amorphous In-Ga-Zn oxide (In:Ga:Zn = 1:4:1), O atom (neighbours Ga at 1.85 Å (which has 4 O), Ga at 1.94 Å (4 O), In at 2.14 Å (5 O)), defect-free, quenched sample 6 | LAK ΔSCF on r2SCAN geometries (remark: not checked against measurements; a learned potential made the glass) | O 1s core-level binding energy shift relative to the O average in the defect-free film 0.76 eV
Al2O3 on 4H-SiC(0001), O atom (bonded to 3 Al at 1.74 to 1.92 Å; 2.2 Å from the defect's centre; 5.0 Å into the amorphous Al2O3 from the interface at the Si face (0001) of 4H-SiC) at an O vacancy (charge +2; 5.3 Å into the amorphous Al2O3 from the interface at the C face (000-1) of 4H-SiC) in a stack | r2SCAN ΔSCF on HSE06 geometries (remark: atoms' shifts narrowly missed their lab check; one small model of the interface; includes a wider rearrangement of the stack; not converged with the cell's size) | O 1s CLS vs. the same atom with the defect absent 0.86 eV